Computed values

When Fm-3m Al(100) on Fm-3m NiO(100) is calculated with r2SCAN+rVV10 (remark: this method failed a lab check: work of separation), the interface separation energy is 2.40 J/m^2.
When PtSi on AlAs(110) is calculated with r2SCAN, the interfacial energy σ is 0.754 J/m^2.
When the AlSb–InAs heterointerface, coherently strained to (001)-oriented InAs is calculated with HSE06+SOC, the conduction-band edge of the second layer above that of the first layer is -1.35 eV, the valence-band edge of the first layer above that of the second layer is 0.231 eV, the calculated E_g(first layer) is 1.42 eV and the calculated E_g(second layer) is 0.300 eV. In experiments on the interface of AlSb with InAs, the conduction band offset is 1.35 eV (in size) and the valence band offset is 0.13 eV (AlSb's edge is the higher, (001) face).
When Sr2Nb2O7(010) on a BeS(110) substrate is calculated with r2SCAN+rVV10, the interface separation energy is 0.428 J/m^2, the shortest nearest-neighbor distance across the interface is 1.61 Å and the interfacial dipole shift is -0.787 eV.
We ran r2SCAN+rVV10 on HfC(001) with a Sr(111) overlayer and found that its work of interfacial separation per unit area is 1.23 J/m^2, its adhesion energy W_ad (capped at twice the metal's surface energy) is 0.859 J/m^2, its contact angle is 0 deg and its metal–substrate distance is 2.67 Å.
When AuZn(100) on an AuSn(0001) substrate, coincidence cell 3 is calculated with r2SCAN+rVV10, the shortest nearest-neighbor distance across the interface is 2.50 Å and the work function difference (film minus the substrate) is -0.0306 eV.
When a Co2Si(001)/Ba2PbO4(112) Schottky contact is calculated with r2SCAN+rVV10 with HSE06 band edges (remark: this method failed a lab check: a barrier's change between two metals on one substrate), the barrier height Φ_Bn is -0.157 eV and the barrier height Φ_Bp is 2.57 eV.
We ran r2SCAN+rVV10 with HSE06 band edges on a vertical MoS2/Sb2Te2Se heterostructure of monolayers (remark: this method failed a lab check: barrier for holes) and found that its valence-band edge of the bottom layer above that of the top layer is 0.974 eV.
When CaZn2P2(0001) on a La2Si2O7(001) substrate is calculated with r2SCAN+rVV10, the interface separation energy is 0.784 J/m^2, the shortest nearest-neighbor distance across the interface is 1.98 Å and the interfacial dipole shift is 0.281 eV.
When Rb2O(110) deposited on TlSbTe2(10-14) is calculated with r2SCAN+rVV10 with HSE06 band edges, the valence-band edge of the film above that of the substrate is -1.47 eV and the conduction-band edge of the film above that of the substrate is 1.16 eV.
We ran r2SCAN+rVV10 with HSE06 band edges on BeO(0001)A deposited on Te2O5(001) and found that its valence-band edge of the film above that of the substrate is -1.80 eV and its conduction-band edge of the film above that of the substrate is 4.46 eV.
When Pt(100) on a KMgF3(100) substrate is calculated with r2SCAN+rVV10 (remark: this method failed a lab check: work of separation), the interface separation energy is 0.651 J/m^2.
When TaN-terminated ε-TaN-type TaN(11−21) with a Na(110) overlayer is calculated with r2SCAN+rVV10, the work of interfacial separation per unit area is 1.12 J/m^2, the adhesion energy W_ad (capped at twice the metal's surface energy) is 0.526 J/m^2, the contact angle is 0 deg and the metal–substrate distance is 2.15 Å.
We ran r2SCAN+rVV10 on Ti2AlN(0001) on a c-BN(111)A substrate, coincidence cell 4 and found that its shortest nearest-neighbor distance across the interface is 1.95 Å and its interfacial dipole shift is -2.22 eV.
When the In0.125Al0.5625Ga0.3125Sb–GaSb heterointerface, coherently strained to (001)-oriented GaSb is calculated with HSE06+SOC, the conduction-band edge of the second layer above that of the first layer is -0.409 eV, the valence-band edge of the first layer above that of the second layer is -0.197 eV, the calculated E_g(first layer) is 1.19 eV and the calculated E_g(second layer) is 0.589 eV.
We ran r2SCAN on a ZrB2 contact to ZnTe(110) and found that its interfacial energy σ is 1.66 J/m^2.